According to DD-PBE0 on HSE06 geometries, a N-site vacancy (VN) in wurtzite aluminium nitride (charge 0, spin 1/2, about Cs symmetry, nucleus: Al with 4 N at 1.88 to 1.90 Å, 5.89 Å from the atom with the most spin, mean of 2 alike) has a ²⁷Al quadrupolar coupling constant of 1.98 MHz and a spin-up minus spin-down electron count in the atom's Voronoi cell of 0.006 electrons.
At the transition-state theory on ωB97M-V//r²SCAN+rVV10 level, the reaction C6H6N* + H2O → aniline + OH* at a full inhibitor layer of aniline (bound by aniline + OH* → C6H6N* + H2O; 4.5 per nm²) on amorphous Al2O3 with 7.2 OH/nm² (1.11 nm² cell, gas at 10 Pa) (remark: r2SCAN+rVV10 missed its lab check on layers' densities and losses; one patch of a glass that a learned potential made; the slab has a lower form) shows a base-10 logarithm of the product desorption rate constant in s⁻¹ at 250 °C of 12.9.
According to r²SCAN+rVV10, the etch step (*Ge)2(*GeH)SiH + H2O(g) → (*Ge)(*GeH)SiH(OH) + *GeH (H2O breaking the Si-Ge back bond) on Si0.5Ge0.5(100)-(2×1):H (one H per dimer atom) (at the Si that starts bonded to H at 1.49, Ge at 2.38, Ge at 2.39 and Ge at 2.45 Å, whose 2.39 Å bond breaks, 1.22 nm² cell) (remark: one random arrangement of the alloy) has a zero-point vibrational energy (ZPVE) correction to the barrier height from the adsorbed state of -0.03 eV, a zero-point energy difference, transition state minus isolated reactants of 0.01 eV, a zero-point contribution to the adsorption energy of the reactant of 0.04 eV and a ZPE correction to ΔE_rxn (product relative to separated reactants) of 0.00 eV.
According to scalar-relativistic r²SCAN, the Cs–Pb pair (neutral atoms, isolated) (lowest electronic state found, the interaction energy over the bare nuclei's repulsion) (remark: not checked against measurements; lacks spin-orbit coupling, which matters here) has a screening function of the repulsive pair potential at 2 Å of 0.000310, a screening function of the repulsive pair potential at 2.2 Å of 0.000162, a screening function of the repulsive pair potential at 2.4 Å of 7.6e-05, a screening function of the repulsive pair potential at 2.6 Å of 2.2e-05, a screening function of the repulsive pair potential at 2.8 Å of -2.37e-05 and a screening function of the repulsive pair potential at 3 Å of -5.35e-05.
According to transition-state theory on optB88-vdW//r²SCAN+rVV10, the reaction O-H* + Ge2H6 → O-GeH2(GeH3)* + H2 on amorphous SiO2 after drying, with exposed, strained Si and a free OH coverage of 1.4 per nm² (1.45 nm² cell, gas at 10 Pa) (remark: r2SCAN+rVV10 missed its lab check on sticking probabilities; one patch of a glass that a learned potential made; the slab has a lower form; with estimated vibrations) has a common logarithm of the forward reaction rate coefficient (per second, from the adsorbed state) at 250 °C of -6.3.
At the CCSD(T)//ωB97X-D3(BJ) level, the gas-phase dissociative ionization e⁻ + SiF2(OEt) → SiF(OEt) + F⁺ + 2 e⁻ (remark: not checked against measurements) shows a minimum energy thermochemically required for the reaction at 0 K of 21.81 eV.
According to r²SCAN with a full core hole, an O atom (neighbours Zn at 1.96 Å (which has 5 O), In at 2.04 Å (5 O), In at 2.13 Å (6 O)) in InGaZnO4 with an amorphous structure (defect-free, quenched sample 1, rearranged to a lower form, 1 eV broadening, energy scale calibrated to ZnO's measured peak) (remark: such values missed their lab check; a learned potential made the glass) has an onset energy of the oxygen K-edge NEXAFS spectrum at the 0.25 Mb level of 531.58 eV, an absorption-weighted mean photon energy ⟨E⟩ at the O K edge from 528 to 548 eV of 538.21 eV, an O K-edge XAS peak position (1st of 2 peaks) of 534.6 eV and an O K-edge photoabsorption peak location (no. 2 of 2) of 538.5 eV.
According to rev-vdW-DF2//r²SCAN+rVV10, the reaction Si-H* + AlEt3 → Si-AlEt2* + C2H6 (ligand exchange on a hydrogen-ended surface) on Si(100)-2×1 with both atoms of every dimer capped by a single H (1.18 nm² cell) (remark: not checked against measurements) has a binding energy before reaction (negative if bound) of -0.67 eV, a net reaction energy including product desorption, from separated reactants to separated products of -0.93 eV, an E_rxn with the gaseous product still adsorbed, relative to the separated reactants of -1.14 eV and a desorption energy E_des (gaseous product) of 0.20 eV.
At the rev-vdW-DF2 level, N in place of one Ni atom 4.0 Å below the ferromagnetic Ni(111) surface (N relaxes off the site) shows a N height above the topmost atoms of the clean surface of -4.96 Å, a N offset from the lattice site of 1.71 Å, a closest nitrogen–nickel contact distance of 1.81 Å, a QTAIM charge of N of -0.88 e, a change in the slab's magnetic moment of -2.7 μB and a largest host-lattice atomic displacement u_max of 0.10 Å.
At the harmonic transition-state theory on optB88-vdW//rev-vdW-DF2 level, the reaction PH3* → PH2* + H* on Si-terminated Mo3Si(110) (remark: the same calculation in rev-vdW-DF2 missed its lab check on barriers) shows a log10 of the forward rate coefficient in s⁻¹ at 200 °C of 7.8, a log10 of the forward rate coefficient in s⁻¹ at 300 °C of 8.6, a log10 of the forward rate coefficient in s⁻¹ at 400 °C of 9.1, a log10 of the backward rate constant in site⁻¹ s⁻¹ at 300 °C and unit coverages of 11.1 and a log10 of the fraction of gas-phase collisions with the surface that lead to reaction at 300 °C of 0.0.
According to r²SCAN + transition-state theory with a kT/h prefactor, a regular O atom near the interface of amorphous SiO2 on β-Ga2O3(-201) (3.1 Å into the amorphous SiO2 from interface 2, total charge +1, reaction: O-H → H on another O, sought towards the channel's middle) (remark: one path at one site in one model; not checked against measurements) has a log10(kf/s⁻¹) with zero-point energy correction at 125 °C of 10.4, a log10(kf/s⁻¹) with zero-point energy correction at 400 °C of 11.7, a base-10 logarithm of the reverse rate constant (s⁻¹) including zero-point energy at 125 °C of 2.1 and a base-10 logarithm of the reverse rate constant (s⁻¹) including zero-point energy at 400 °C of 6.7.
According to r²SCAN+rVV10, the (100) surface of tetragonal (P42/nmc) Hf0.5Zr0.5O2 (indexed on the primitive cell, with water at a chemical potential of -1.0 eV from a free molecule's energy at 0 K, lowest termination found) (remark: this method missed its lab check) has a surface energy of 1.13 J/m².
At the PBE0-D3(BJ) on r²SCAN+rVV10 geometries level, one He atom in amorphous-phase TiO2 (remark: not checked against measurements; a learned potential made the glass) shows a solution energy at the most stable site (relative to the free gas, negative if bound, median of 5 cells) of 0.12 eV.
According to r²SCAN+rVV10//rev-vdW-DF2, SiH3Cl/CoSi(100) with mixed Co/Si termination (remark: the same calculation in rev-vdW-DF2 missed its lab check on binding energies; the slab's lower magnetic state isn't used) has a harmonic ΔG_ads at 200 °C, 10 Pa of -0.55 eV, a harmonic ΔG_ads at 300 °C, 10 Pa of -0.30 eV and a harmonic ΔG_ads at 400 °C, 10 Pa of -0.05 eV.
At the a collision-limit estimate on r²SCAN-D4//PBE0-D3(BJ) level, the gas-phase reaction ReCp(CO)2(PMe3) → ReCp(CO)(PMe3) + CO (remark: not checked against measurements; a ground state's spin is unsure) shows an upper bound on log10(k∞/s⁻¹) at 200 °C of -18.5, an upper bound on log10(k∞/s⁻¹) at 300 °C of -12.0 and an upper bound on log10(k∞/s⁻¹) at 400 °C of -7.5.
At the DD-RSH-CAM level, As incorporated on the Al sublattice (AsAl) in magnesium aluminum oxide spinel (remark: a charge may not be stable; the host's gap may be too wide) shows a (−2/−3) triple acceptor level above the valence band of 7.99 eV, a (−2/−3) triple acceptor level below the conduction band of 1.24 eV, a (−3/−4) transition level above the valence band of 8.05 eV and a (−3/−4) transition level below the conduction band of 1.18 eV.
At the r²SCAN+rVV10 on rev-vdW-DF2 geometries level, an ordered monolayer of the sulfonic acid C12H26O3S (R-SO3H → RSO3* + ½ H2, R = dodecyl) on bare Ru(0001) surface (4.54 molecules per nm², 2 per cell) (remark: not checked against measurements) shows a reaction energy per molecule relative to the uncoated surface and gas-phase molecules (negative = favorable) of -3.12 eV and a bare-substrate work function of 5.16 eV.
According to optB88-vdW//r²SCAN+rVV10, the reaction O-[C3H9Si]* + Hf(NMe2)4 → O-Hf(NMe2)3* + [C3H9Si]NMe2 (Hf(NMe2)4 = tetrakis(dimethylamido)hafnium) at a full inhibitor layer of hexamethyldisilazane (bound by SiMe3(NHSiMe3) + H* → SiC3H9* + SiC3H11N; 2.5 per nm²), less one molecule per cell, on amorphous HfO2 with 6.7 OH per nm² (1.19 nm² cell) (remark: not checked against measurements; from a constrained structure, not a true saddle; one patch of a glass that a learned potential made; other bonds change too) has a saddle-point energy relative to the isolated reactants of -0.37 eV and an activation barrier relative to the adsorbed state of 0.96 eV.
According to HSE06, interstitial Fe (Fe_i) in alpha-trisilicon tetranitride (remark: a lower state may be missing; less sure for a partly filled d or f shell; a charge may not be stable; the carriers may be the host's own; the host's gap may be too narrow; this method missed its lab check) has a (−3/−4) transition level above the valence band of 5.87 eV and a (−3/−4) transition level below the conduction band of 0.26 eV.
According to RPBE-D3//r²SCAN+rVV10, atomic F adsorbed on 4H-SiC(000-1), with one H on each top C atom (coverage 1.02 per nm²) (remark: not checked against measurements; a bond of the surface opens) has a ΔE_ads (negative means binding) of -2.80 eV and an adsorption energy referenced to half a gas-phase F2 molecule of -1.82 eV.
At the r²SCAN with spin–orbit coupling + Boltzmann transport with a constant relaxation time level, LaMgAg (#189) (r2SCAN structure) (remark: the same calculation in r2SCAN missed its lab check on Hall coefficients for a constant mean free path) shows an ordinary RH (B ∥ a, B → 0, 295 K) of 1.61 ×10⁻¹⁰ m³/C, a weak-field ordinary Hall constant at 295 K for a c-axis field (positive if hole-like) of 9.09 ×10⁻¹⁰ m³/C and an ordinary RH at 295 K (low-field limit, directional average, negative if electron-like) of 4.10 ×10⁻¹⁰ m³/C.
At the ωB97X-D3(BJ) level, gaseous GaMe2(Me-amd) (name: (N,N'-dimethylacetamidinato)dimethylgallium) shows a centre-to-ligand Ga–C distance of 1.972 Å, a centre-to-ligand Ga–N distance of 2.029 Å, a C–Ga–C interatomic angle of 125 degrees, a ∠C–Ga–N of 113 degrees and a N–Ga–N interatomic angle of 65 degrees.
At the CCSD(T)//PBE0-D3(BJ) level, the gas-phase reaction BH2(tBu) → BH + isobutane (remark: not checked against measurements) shows an enthalpy of reaction at 298 K of 326.5 kJ mol⁻¹.
At the r²SCAN+rVV10//rev-vdW-DF2 level, solid Ni(C13H15)2 (C13H15 has SMILES CC(C)(C)[c-]1ccc2ccccc21) (molecular crystal, space group P-1, 2 formula units per primitive cell) (remark: the same calculation in rev-vdW-DF2 missed its lab check on differences between like compounds; the crystal's structure is less sure, from a coarse mesh) shows an E_sub (no ZPE or thermal corrections) of 146.2 kJ mol⁻¹ and a ΔH_subl at 298 K (est., static energy less 2RT) of 141.2 kJ mol⁻¹.
At the HSE06 level, a Si vacancy near the interface of SiO2 on 4H-SiC(11-20) (3.8 Å into the 4H-SiC from interface 2, at a site bonded to 4 C) (remark: one site in one model; this method missed its lab check) shows an isotropic C-13 hyperfine coupling of the atom with the most spin at charge state -1 of 46.9 MHz.
At the rev-vdW-DF2 level, CH3F adsorbed on Mo/Si-terminated tetragonal MoSi2(110) shows a minimum adsorbate–surface F–Mo distance of 2.43 Å, a C–H bond length in the adsorbate of 1.10 Å and a C–F bond length in the adsorbate of 1.43 Å.
According to HSE06, w-ZnO:Cd with Cd at 50% of cation sites (stress-free, one quasi-random Zn24Cd24O48 cell, single domain) (remark: the same calculation in r2SCAN+rVV10 missed its lab check) has a piezoelectric coefficient d33 of 19.1 pm/V, a piezoelectric coefficient d31 of -8.6 pm/V, a piezoelectric coefficient d15 of -14.5 pm/V and a thin-film piezoelectric coefficient d33,f along c, substrate-clamped of 8.57 pm/V.
At the harmonic transition-state theory on RPBE//rev-vdW-DF2 level, the dissociation of adsorbed AlH2 into adsorbed AlH and H on the Al/Ir-terminated IrAl(110) surface (remark: a bond is so stretched that an adsorbate may be little more than its pieces) shows a log10 of the forward rate coefficient in s⁻¹ at 200 °C of 11.8, a log10 of the forward rate coefficient in s⁻¹ at 300 °C of 12.1 and a log10 of the forward rate coefficient in s⁻¹ at 400 °C of 12.2.
At the PW6B95-D3(BJ)//ωB97X-D3(BJ) level, the gas-phase reaction CH3CH2OH + SiH(NH2)3 → H2 + Si(NH2)3(OCH2CH3) (second reactant: a molecular model of a hydride on nitride; surface modeled: silicon nitride) (remark: not checked against measurements) shows a ΔH_rxn at 298 K of -109.9 kJ mol⁻¹.
According to r2SCAN, an isolated [110] wire in vacuum, 1.24 nm in diameter, of TaP (tantalum monophosphide) (#109) (36 atoms per repeat, as Ta18P18, 300 K, current along the wire) (remark: not checked against measurements; partly reconstructed from the ideal cut; the k-mesh may miscount a channel) has a conductance in the ballistic limit (Fermi energy shifted by -0.2 eV) of 5.04 G₀, a conductance in the ballistic limit (Fermi energy shifted by -0.1 eV) of 4.53 G₀, a conductance in the ballistic limit (Fermi energy shifted by +0.1 eV) of 3.85 G₀ and a conductance in the ballistic limit (Fermi energy shifted by +0.2 eV) of 3.60 G₀.
At the r²SCAN+rVV10 level, rutile-structured TiO2 with Ti-site Zr substitution (1 in 8 f.u.) ((001) film at -2% biaxial strain, space group C2/m) (remark: not checked against measurements) shows an average Ti bond length of 1.944 Å, a shortest nearest-neighbour bond length at Ti sites of 1.880 Å, an effective coordination number of Ti of 5.9, a largest Ti displacement magnitude u_max from ideal positions of 0.11 Å, an average Zr bond length of 2.057 Å and a shortest nearest-neighbour bond length at Zr sites of 2.022 Å.
At the r²SCAN ΔSCF level, an O atom (neighbours Ga at 1.87 Å (which has 5 O), Zn at 1.97 Å (4 O), In at 2.11 Å (6 O); 3.07 Å from the defect) at an O vacancy (charge 0; the missing O was bonded to 1 In, 1 Ga and 1 Zn; nearest metals In at 1.4 Å, Zn at 1.9 Å, Zn at 2.7 Å, Ga at 3.1 Å and In at 3.4 Å) in amorphous mixed oxide of indium, gallium and zinc in the atomic proportions 4:2:3 (remark: not checked against measurements; a learned potential made the glass) shows a ΔBE(O 1s) relative to the O mean in the defect-free film of -0.91 eV.